Relaxed structures from a DFT study of Zr on Au's site at the 1/2⟨110⟩ edge dislocation in Au (Fm-3m)

They can include metastable forms and reference structures, such as a clean host or a free molecule. Learned potentials proposed many of the starting structures, and made any amorphous part.

The defect in the dipole's cell (Au743Zr), relaxed in PBEsol with the first 504 atoms held:
744
Lattice="45.2454 0 0 0.075 28.1256 2.5003 0 0 10.0012" pbc="T T T"
Au 8.725 1.284 0.74
Au 23.876 1.319 0.722
Au 11.742 1.388 0.701
Au 14.77 1.437 0.68
Au 17.816 1.442 0.676
Au 20.855 1.407 0.688
Au 36.059 7.801 0.727
Au 38.954 7.782 0.73
Au 41.85 7.791 0.73
Au 44.748 7.834 0.726
Au 2.397 7.917 0.72
Au 30.279 7.947 0.721
Au 33.164 7.853 0.723
Au 5.265 8.04 0.729
Au 27.429 8.082 0.746
Au 2.692 1.002 0.824
Au 5.706 1.143 0.784
Au 8.085 8.195 0.786
Au 24.631 8.24 0.828
Au 41.935 0.827 0.868
Au 44.934 0.892 0.854
Au 10.857 8.327 0.906
Au 21.872 8.342 0.965
Au 19.122 8.338 1.106
Au 13.607 8.359 1.054
Au 16.362 8.323 1.15
Au 13.216 3.692 1.431
Au 16.287 3.703 1.404
Au 19.368 3.695 1.414
Au 7.133 3.493 1.539
Au 25.469 3.533 1.517
Au 10.166 3.622 1.484
Au 22.427 3.647 1.46
Au 37.453 3.122 1.637
Au 40.42 3.116 1.639
Au 1.121 3.234 1.616
Au 34.482 3.171 1.627
Au 43.388 3.154 1.634
Au 31.498 3.261 1.604
Au 4.117 3.352 1.584
Au 28.494 3.389 1.567
Au 40.397 10.148 1.553
Au 0.866 10.234 1.57
Au 43.256 10.17 1.56
Au 3.706 10.35 1.588
Au 6.524 10.511 1.628
Au 26.188 10.561 1.65
Au 0.771 17.392 1.59
Au 9.333 10.673 1.691
Au 23.378 10.706 1.72
Au 3.58 17.543 1.659
Au 6.395 17.71 1.705
Au 9.23 17.838 1.727
Au 12.082 17.915 1.736
Au 14.941 17.947 1.742
Au 17.8 17.95 1.741
Au 20.657 17.926 1.733
Au 12.148 10.764 1.77
Au 14.959 10.774 1.836
Au 17.758 10.766 1.849
Au 20.563 10.766 1.799
Au 14.734 5.961 2.128
Au 17.836 5.956 2.11
Au 11.62 5.932 2.216
Au 20.948 5.943 2.174
Au 27.104 5.74 2.337
Au 8.536 5.837 2.303
Au 24.056 5.868 2.272
Au 38.944 5.437 2.425
Au 33.065 5.519 2.405
Au 36.009 5.46 2.419
Au 41.877 5.451 2.424
Au 44.818 5.5 2.414
Au 2.53 5.586 2.391
Au 30.101 5.614 2.378
Au 5.511 5.705 2.356
Au 44.653 12.575 2.41
Au 2.242 12.672 2.435
Au 22.379 27.209 2.439
Au 13.37 27.258 2.431
Au 16.373 27.289 2.425
Au 19.377 27.273 2.427
Au 5.064 12.825 2.466
Au 7.881 12.995 2.504
Au 10.707 13.117 2.546
Au 2.024 19.863 2.49
Au 4.35 26.916 2.527
Au 7.366 27.061 2.485
Au 10.372 27.181 2.451
Au 22.01 13.134 2.558
Au 13.537 13.169 2.586
Au 16.361 13.175 2.608
Au 19.182 13.169 2.596
Au 4.832 20.02 2.564
Au 7.691 20.152 2.58
Au 10.581 20.245 2.574
Au 13.479 20.298 2.568
Au 16.376 20.317 2.565
Au 19.271 20.307 2.564
Au 43.558 26.692 2.604
Au 1.331 26.782 2.569
Au 10.233 1.343 3.22
Au 25.387 1.255 3.243
Au 13.253 1.419 3.188
Au 16.292 1.444 3.176
Au 19.338 1.43 3.18
Au 22.366 1.37 3.203
Au 34.611 7.822 3.225
Au 37.507 7.788 3.229
Au 40.402 7.783 3.231
Au 43.299 7.808 3.229
Au 0.952 7.87 3.223
Au 31.719 7.895 3.221
Au 3.836 7.973 3.221
Au 28.848 8.009 3.228
Au 6.682 8.115 3.25
Au 1.189 0.941 3.341
Au 4.198 1.07 3.305
Au 7.216 1.216 3.263
Au 26.023 8.162 3.279
Au 9.475 8.27 3.34
Au 0.808 15.003 3.265
Au 3.63 15.142 3.306
Au 6.448 15.313 3.343
Au 43.435 0.854 3.363
Au 23.248 8.304 3.393
Au 9.273 15.454 3.371
Au 12.109 15.536 3.394
Au 20.619 15.545 3.396
Au 14.947 15.566 3.411
Au 17.783 15.567 3.412
Au 6.047 22.423 3.434
Au 9.021 22.534 3.402
Au 11.973 22.612 3.381
Au 20.78 22.63 3.375
Au 14.911 22.654 3.371
Au 17.844 22.66 3.369
Au 12.233 8.358 3.48
Au 20.498 8.352 3.541
Au 3.036 22.29 3.481
Au 14.983 8.34 3.616
Au 17.743 8.322 3.647
Au 45.214 22.181 3.556
Au 14.748 3.701 3.913
Au 17.829 3.701 3.905
Au 20.9 3.68 3.934
Au 26.984 3.461 4.044
Au 8.648 3.562 4.013
Au 23.95 3.597 3.988
Au 11.689 3.666 3.956
Au 35.969 3.141 4.133
Au 38.937 3.113 4.139
Au 41.903 3.13 4.138
Au 32.992 3.211 4.118
Au 44.876 3.189 4.128
Au 2.616 3.289 4.102
Au 29.999 3.321 4.088
Au 5.622 3.421 4.063
Au 41.827 10.155 4.056
Au 44.685 10.196 4.064
Au 2.288 10.285 4.078
Au 5.117 10.426 4.105
Au 2.176 17.46 4.127
Au 7.929 10.596 4.157
Au 24.784 10.642 4.183
Au 10.74 10.73 4.23
Au 4.986 17.629 4.186
Au 7.81 17.78 4.218
Au 10.655 17.883 4.233
Au 13.511 17.936 4.24
Au 19.228 17.942 4.238
Au 22.084 17.901 4.227
Au 16.371 17.952 4.243
Au 4.433 24.638 4.248
Au 7.445 24.777 4.207
Au 10.434 24.886 4.177
Au 22.317 24.912 4.167
Au 13.409 24.956 4.161
Au 16.376 24.985 4.156
Au 19.343 24.97 4.157
Au 21.971 10.748 4.261
Au 13.555 10.776 4.307
Au 19.159 10.769 4.331
Au 1.404 24.503 4.301
Au 16.359 10.767 4.351
Au 16.286 5.958 4.608
Au 19.389 5.955 4.633
Au 22.508 5.913 4.725
Au 13.179 5.955 4.667
Au 7.017 5.772 4.833
Au 25.588 5.808 4.809
Au 10.07 5.893 4.764
Au 37.477 5.444 4.924
Au 40.41 5.44 4.926
Au 1.049 5.539 4.904
Au 34.539 5.485 4.914
Au 43.346 5.471 4.921
Au 4.016 5.642 4.875
Au 31.586 5.562 4.893
Au 28.608 5.674 4.86
Au 43.234 12.549 4.899
Au 0.826 12.616 4.923
Au 0.639 19.795 4.93
Au 11.871 27.226 4.939
Au 20.878 27.247 4.931
Au 14.871 27.28 4.927
Au 17.875 27.287 4.926
Au 3.654 12.743 4.95
Au 6.472 12.912 4.985
Au 9.293 13.065 5.025
Au 23.424 13.094 5.036
Au 3.421 19.942 5.036
Au 2.84 26.845 5.049
Au 5.859 26.99 5.006
Au 8.871 27.126 4.967
Au 23.88 27.16 4.952
Au 12.122 13.151 5.067
Au 14.95 13.175 5.101
Au 17.771 13.173 5.106
Au 20.595 13.158 5.079
Au 6.256 20.09 5.077
Au 9.134 20.204 5.078
Au 12.03 20.277 5.071
Au 14.928 20.312 5.066
Au 17.823 20.316 5.064
Au 20.719 20.291 5.065
Au 45.068 26.729 5.089
Au 8.725 1.284 5.741
Au 23.876 1.319 5.722
Au 11.742 1.388 5.702
Au 14.77 1.437 5.68
Au 17.816 1.442 5.676
Au 20.855 1.407 5.689
Au 36.059 7.801 5.728
Au 38.954 7.782 5.73
Au 41.85 7.791 5.731
Au 44.748 7.834 5.727
Au 2.397 7.917 5.721
Au 30.279 7.947 5.722
Au 33.164 7.853 5.723
Au 5.265 8.04 5.729
Au 27.429 8.082 5.746
Au 44.638 14.96 5.743
Au 2.692 1.002 5.825
Au 5.706 1.143 5.785
Au 8.085 8.195 5.787
Au 24.631 8.24 5.829
Au 2.22 15.065 5.786
Au 5.039 15.228 5.826
Au 41.935 0.827 5.868
Au 44.934 0.892 5.855
Au 10.857 8.327 5.907
Au 7.859 15.39 5.858
Au 10.69 15.503 5.884
Au 22.037 15.52 5.884
Au 13.528 15.556 5.904
Au 16.365 15.569 5.914
Au 19.2 15.56 5.907
Au 7.538 22.482 5.917
Au 10.499 22.578 5.89
Au 13.443 22.638 5.875
Au 19.311 22.649 5.871
Au 22.252 22.601 5.881
Au 16.378 22.661 5.87
Au 21.872 8.342 5.966
Au 1.511 22.229 6.014
Au 4.548 22.358 5.955
Au 19.122 8.338 6.106
Au 13.607 8.359 6.054
Au 16.362 8.323 6.15
Au 13.216 3.692 6.431
Au 16.287 3.703 6.404
Au 19.368 3.695 6.415
Au 7.133 3.493 6.54
Au 25.469 3.533 6.517
Au 10.166 3.622 6.485
Au 22.427 3.648 6.46
Au 37.453 3.122 6.637
Au 40.42 3.116 6.64
Au 1.121 3.234 6.617
Au 34.482 3.171 6.628
Au 43.388 3.154 6.635
Au 31.498 3.261 6.605
Au 4.117 3.352 6.585
Au 28.494 3.389 6.568
Au 40.397 10.148 6.554
Au 0.866 10.234 6.57
Au 43.256 10.17 6.56
Au 3.706 10.35 6.589
Au 6.524 10.511 6.628
Au 26.188 10.561 6.65
Au 0.771 17.392 6.591
Au 9.333 10.673 6.692
Au 23.378 10.706 6.721
Au 3.58 17.543 6.66
Au 6.395 17.71 6.705
Au 9.23 17.838 6.727
Au 12.082 17.915 6.737
Au 14.941 17.947 6.742
Au 17.8 17.95 6.742
Au 20.657 17.926 6.733
Au 5.942 24.71 6.727
Au 8.942 24.836 6.69
Au 11.923 24.926 6.667
Au 20.829 24.947 6.661
Au 14.893 24.976 6.658
Au 17.859 24.983 6.656
Au 12.148 10.764 6.77
Au 14.959 10.774 6.837
Au 17.758 10.766 6.85
Au 20.563 10.766 6.8
Au 45.129 24.45 6.829
Au 2.92 24.567 6.774
Au 14.734 5.961 7.129
Au 17.836 5.956 7.11
Au 11.62 5.933 7.217
Au 20.948 5.943 7.175
Au 27.104 5.74 7.338
Au 8.536 5.837 7.304
Au 24.056 5.868 7.272
Au 38.944 5.437 7.426
Au 33.065 5.519 7.405
Au 36.009 5.46 7.42
Au 41.877 5.451 7.425
Au 44.818 5.5 7.414
Au 2.53 5.586 7.392
Au 30.101 5.614 7.378
Au 5.511 5.705 7.356
Au 44.653 12.575 7.411
Au 2.242 12.672 7.436
Au 22.379 27.209 7.44
Au 13.37 27.258 7.432
Au 16.373 27.289 7.426
Au 19.377 27.273 7.427
Au 5.064 12.825 7.467
Au 7.881 12.995 7.505
Au 10.707 13.117 7.547
Au 2.024 19.863 7.491
Au 4.35 26.916 7.527
Au 7.366 27.061 7.486
Au 10.372 27.181 7.452
Au 22.01 13.134 7.559
Au 13.537 13.169 7.587
Au 16.361 13.175 7.608
Au 19.182 13.169 7.597
Au 4.832 20.02 7.564
Au 7.691 20.152 7.581
Au 10.581 20.245 7.575
Au 13.479 20.298 7.568
Au 16.376 20.317 7.565
Au 19.271 20.307 7.565
Au 43.558 26.692 7.604
Au 1.331 26.782 7.57
Au 10.233 1.343 8.22
Au 25.387 1.255 8.244
Au 13.253 1.419 8.188
Au 16.292 1.444 8.177
Au 19.338 1.43 8.18
Au 22.366 1.37 8.203
Au 34.611 7.822 8.226
Au 37.507 7.788 8.23
Au 40.402 7.783 8.231
Au 43.299 7.808 8.229
Au 0.952 7.87 8.224
Au 31.719 7.895 8.221
Au 3.836 7.973 8.222
Au 28.848 8.009 8.229
Au 1.189 0.941 8.341
Au 4.198 1.07 8.306
Au 7.216 1.216 8.263
Au 6.682 8.115 8.25
Au 26.023 8.162 8.279
Au 9.475 8.27 8.34
Au 0.808 15.003 8.265
Au 3.63 15.142 8.307
Au 6.448 15.313 8.344
Au 43.435 0.854 8.364
Au 23.248 8.304 8.393
Au 9.273 15.454 8.372
Au 12.109 15.536 8.395
Au 20.619 15.545 8.397
Au 14.947 15.566 8.411
Au 17.783 15.567 8.413
Au 6.047 22.423 8.435
Au 9.021 22.534 8.402
Au 11.973 22.612 8.381
Au 20.78 22.63 8.375
Au 14.911 22.654 8.372
Au 17.844 22.66 8.37
Au 12.233 8.358 8.481
Au 20.498 8.352 8.541
Au 3.036 22.29 8.481
Au 14.983 8.34 8.616
Au 17.743 8.322 8.647
Au 45.214 22.181 8.557
Au 14.749 3.701 8.913
Au 17.829 3.701 8.905
Au 20.9 3.68 8.934
Au 26.984 3.461 9.044
Au 8.648 3.562 9.013
Au 23.95 3.597 8.989
Au 11.689 3.666 8.957
Au 35.969 3.141 9.134
Au 38.937 3.113 9.139
Au 41.903 3.13 9.139
Au 32.992 3.211 9.118
Au 44.876 3.189 9.128
Au 2.616 3.289 9.102
Au 29.999 3.321 9.088
Au 5.622 3.421 9.064
Au 41.827 10.155 9.056
Au 44.685 10.196 9.065
Au 2.288 10.285 9.078
Au 5.117 10.426 9.106
Au 2.176 17.46 9.128
Au 7.928 10.596 9.157
Au 24.784 10.642 9.183
Au 10.74 10.73 9.23
Au 4.986 17.629 9.186
Au 7.81 17.78 9.219
Au 10.655 17.883 9.233
Au 13.511 17.936 9.24
Au 19.228 17.942 9.238
Au 22.084 17.901 9.227
Au 16.371 17.952 9.243
Au 4.433 24.638 9.249
Au 7.445 24.777 9.207
Au 10.434 24.886 9.177
Au 22.317 24.912 9.168
Au 13.409 24.956 9.161
Au 16.376 24.985 9.156
Au 19.343 24.97 9.158
Au 21.971 10.748 9.261
Au 13.555 10.776 9.308
Au 19.159 10.769 9.332
Au 1.404 24.503 9.301
Au 16.359 10.767 9.352
Au 16.286 5.958 9.609
Au 19.389 5.955 9.633
Au 22.508 5.913 9.726
Au 13.179 5.955 9.667
Au 7.017 5.772 9.833
Au 25.588 5.808 9.81
Au 10.07 5.893 9.765
Au 37.477 5.444 9.924
Au 40.41 5.44 9.926
Au 1.049 5.539 9.905
Au 34.539 5.485 9.914
Au 43.346 5.471 9.921
Au 4.016 5.642 9.875
Au 31.586 5.562 9.893
Au 28.608 5.674 9.86
Au 43.234 12.549 9.9
Au 0.826 12.616 9.923
Au 0.639 19.795 9.93
Au 11.871 27.226 9.94
Au 20.878 27.247 9.932
Au 14.871 27.28 9.928
Au 17.875 27.287 9.926
Au 3.654 12.743 9.951
Au 6.472 12.912 9.985
Au 9.293 13.065 10.026
Au 23.424 13.094 10.037
Au 3.421 19.942 10.036
Au 2.84 26.845 10.049
Au 5.859 26.99 10.006
Au 8.871 27.126 9.967
Au 23.88 27.16 9.953
Au 12.122 13.151 10.068
Au 14.95 13.175 10.101
Au 17.771 13.173 10.107
Au 20.595 13.158 10.08
Au 6.256 20.09 10.078
Au 9.134 20.204 10.079
Au 12.03 20.277 10.071
Au 14.928 20.312 10.066
Au 17.823 20.316 10.065
Au 20.719 20.291 10.066
Au 45.068 26.729 10.089
Au 44.638 14.96 10.743
Au 2.22 15.065 10.787
Au 5.039 15.228 10.826
Au 7.859 15.39 10.859
Au 10.69 15.503 10.884
Au 22.037 15.52 10.884
Au 13.528 15.556 10.905
Au 16.365 15.569 10.915
Au 19.2 15.56 10.907
Au 7.538 22.482 10.917
Au 10.499 22.578 10.89
Au 13.443 22.638 10.875
Au 19.311 22.649 10.872
Au 22.252 22.601 10.882
Au 16.378 22.661 10.87
Au 1.511 22.229 11.014
Au 4.548 22.358 10.956
Au 5.941 24.71 11.727
Au 8.942 24.836 11.691
Au 11.923 24.926 11.668
Au 20.829 24.947 11.661
Au 14.893 24.976 11.658
Au 17.859 24.983 11.656
Au 45.129 24.45 11.829
Au 2.92 24.567 11.774
Au 32.926 0.918 0.842
Au 29.912 1.042 0.811
Au 26.894 1.186 0.766
Au 35.93 0.838 0.861
Au 38.929 0.804 0.868
Au 34.681 10.187 1.562
Au 37.538 10.15 1.555
Au 31.834 10.266 1.576
Au 29.003 10.393 1.603
Au 31.986 17.466 1.595
Au 29.163 17.576 1.651
Au 26.345 17.741 1.696
Au 23.508 17.859 1.718
Au 36.298 19.717 2.247
Au 39.064 19.77 2.164
Au 41.797 19.752 2.218
Au 36.141 12.542 2.392
Au 38.979 12.525 2.382
Au 41.815 12.534 2.39
Au 33.306 12.601 2.416
Au 30.478 12.715 2.441
Au 44.526 19.749 2.359
Zr 33.527 19.814 2.397
Au 27.657 12.871 2.476
Au 24.838 13.033 2.515
Au 30.718 19.898 2.495
Au 27.877 20.05 2.549
Au 28.394 26.959 2.512
Au 25.383 27.098 2.47
Au 25.033 20.179 2.569
Au 22.156 20.264 2.566
Au 37.469 26.65 2.615
Au 34.445 26.716 2.591
Au 40.523 26.654 2.621
Au 31.41 26.827 2.56
Au 37.577 14.917 3.193
Au 40.398 14.918 3.195
Au 43.224 14.933 3.222
Au 34.748 14.952 3.226
Au 34.431 0.88 3.346
Au 31.424 0.976 3.326
Au 28.396 1.12 3.296
Au 31.925 15.045 3.265
Au 29.104 15.183 3.305
Au 26.284 15.351 3.342
Au 37.433 0.819 3.366
Au 40.429 0.806 3.367
Au 23.455 15.479 3.37
Au 26.69 22.456 3.416
Au 23.727 22.563 3.392
Au 29.686 22.335 3.466
Au 35.744 22.109 3.561
Au 32.731 22.245 3.561
Au 38.973 22.135 3.698
Au 42.097 22.144 3.665
Au 39.002 17.325 3.95
Au 36.204 17.306 3.995
Au 41.803 17.318 3.98
Au 33.382 17.394 4.049
Au 38.968 10.146 4.053
Au 33.256 10.218 4.068
Au 36.109 10.164 4.058
Au 30.416 10.323 4.087
Au 27.594 10.474 4.123
Au 44.612 17.344 4.052
Au 30.562 17.497 4.132
Au 27.755 17.667 4.179
Au 24.927 17.809 4.209
Au 28.304 24.682 4.236
Au 25.303 24.811 4.194
Au 34.384 24.447 4.347
Au 31.302 24.579 4.305
Au 37.404 24.359 4.359
Au 40.528 24.391 4.392
Au 43.605 24.417 4.358
Au 37.648 19.758 4.687
Au 40.399 19.769 4.676
Au 34.902 19.733 4.842
Au 43.142 19.738 4.783
Au 37.56 12.532 4.886
Au 40.396 12.529 4.885
Au 34.724 12.566 4.904
Au 31.891 12.65 4.928
Au 32.139 19.852 4.929
Au 29.067 12.787 4.959
Au 26.249 12.959 4.995
Au 29.325 19.982 5.011
Au 29.885 26.908 5.047
Au 26.885 27.031 4.993
Au 26.489 20.122 5.07
Au 23.612 20.228 5.068
Au 38.982 26.636 5.111
Au 35.966 26.68 5.104
Au 42.04 26.666 5.115
Au 32.932 26.763 5.073
Au 36.163 14.93 5.712
Au 38.985 14.925 5.691
Au 41.809 14.923 5.705
Au 32.925 0.918 5.843
Au 29.915 1.041 5.811
Au 26.894 1.184 5.771
Au 33.336 14.981 5.75
Au 30.516 15.105 5.788
Au 27.697 15.273 5.825
Au 35.929 0.841 5.864
Au 38.934 0.81 5.871
Au 24.871 15.423 5.856
Au 28.183 22.394 5.939
Au 25.208 22.514 5.906
Au 31.202 22.275 5.998
Au 34.347 22.178 6.117
Au 43.653 22.154 6.114
Au 37.402 22.134 6.161
Au 40.526 22.141 6.187
Au 34.789 17.338 6.526
Au 37.599 17.331 6.468
Au 40.396 17.327 6.456
Au 43.203 17.324 6.514
Au 34.681 10.186 6.561
Au 37.539 10.152 6.555
Au 31.834 10.263 6.575
Au 29.002 10.392 6.603
Au 31.976 17.434 6.588
Au 29.164 17.586 6.657
Au 26.345 17.743 6.695
Au 23.508 17.86 6.72
Au 26.8 24.749 6.717
Au 23.807 24.867 6.679
Au 32.855 24.485 6.802
Au 29.809 24.611 6.77
Au 35.925 24.42 6.87
Au 38.974 24.389 6.885
Au 42.066 24.399 6.877
Au 39.01 19.781 7.163
Au 41.767 19.75 7.214
Au 36.271 19.747 7.278
Au 36.142 12.543 7.394
Au 38.978 12.531 7.382
Au 41.815 12.534 7.39
Au 33.307 12.592 7.419
Au 30.478 12.71 7.442
Au 33.505 19.776 7.388
Au 44.511 19.75 7.357
Au 27.657 12.873 7.475
Au 24.838 13.033 7.515
Au 30.718 19.897 7.476
Au 28.393 26.959 7.521
Au 25.381 27.099 7.472
Au 27.918 20.056 7.553
Au 25.052 20.18 7.567
Au 22.166 20.264 7.567
Au 34.442 26.73 7.575
Au 37.479 26.667 7.619
Au 40.516 26.651 7.614
Au 31.417 26.821 7.553
Au 37.577 14.927 8.198
Au 40.398 14.921 8.193
Au 43.224 14.934 8.223
Au 34.751 14.951 8.229
Au 31.421 0.975 8.328
Au 28.406 1.11 8.291
Au 31.924 15.036 8.268
Au 29.103 15.182 8.308
Au 26.284 15.352 8.34
Au 37.429 0.816 8.369
Au 40.435 0.812 8.372
Au 34.426 0.875 8.354
Au 23.455 15.478 8.371
Au 26.698 22.456 8.424
Au 23.727 22.561 8.39
Au 32.727 22.217 8.509
Au 29.697 22.321 8.47
Au 38.984 22.144 8.696
Au 42.088 22.141 8.656
Au 35.887 22.159 8.661
Au 36.197 17.33 8.993
Au 39.003 17.329 8.951
Au 41.799 17.321 8.978
Au 38.97 10.142 9.051
Au 33.255 10.214 9.071
Au 36.108 10.162 9.058
Au 30.416 10.321 9.088
Au 27.592 10.47 9.122
Au 44.611 17.345 9.051
Au 33.382 17.365 9.051
Au 30.567 17.496 9.125
Au 27.755 17.665 9.177
Au 24.929 17.807 9.209
Au 28.31 24.675 9.24
Au 25.302 24.81 9.196
Au 31.333 24.543 9.286
Au 34.376 24.465 9.306
Au 37.454 24.405 9.393
Au 40.53 24.396 9.391
Au 43.603 24.414 9.354
Au 37.643 19.764 9.714
Au 40.394 19.772 9.664
Au 43.139 19.738 9.781
Au 34.876 19.758 9.841
Au 37.565 12.52 9.882
Au 40.397 12.528 9.883
Au 34.723 12.565 9.902
Au 31.89 12.65 9.929
Au 32.117 19.827 9.935
Au 29.063 12.779 9.957
Au 26.248 12.957 9.994
Au 29.322 19.974 10.037
Au 29.908 26.886 10.036
Au 26.889 27.028 9.993
Au 26.486 20.121 10.058
Au 23.612 20.226 10.068
Au 35.953 26.682 10.105
Au 39.002 26.655 10.125
Au 42.043 26.667 10.112
Au 32.927 26.763 10.073
Au 36.168 14.916 10.705
Au 38.989 14.915 10.689
Au 41.81 14.923 10.705
Au 33.335 14.988 10.75
Au 30.511 15.103 10.786
Au 27.694 15.266 10.824
Au 24.872 15.422 10.857
Au 28.197 22.39 10.944
Au 25.204 22.512 10.903
Au 34.235 22.195 11.034
Au 31.234 22.261 11.011
Au 43.652 22.152 11.11
Au 37.451 22.143 11.192
Au 40.546 22.14 11.194
Au 37.608 17.31 11.458
Au 40.404 17.324 11.459
Au 43.205 17.323 11.512
Au 34.792 17.351 11.522
Au 26.804 24.746 11.712
Au 23.808 24.867 11.68
Au 35.893 24.4 11.844
Au 32.846 24.507 11.823
Au 29.822 24.608 11.758
Au 38.994 24.395 11.903
Au 42.075 24.401 11.88
